DFT results

crystal; symmetry; case; functional; emission FWHM at room temperature [eV]; HR factor of the defect
ThPbI6; P21/m; Pb-site Tl (Tl_Pb); r2SCAN+rVV10; 0.50; 64.9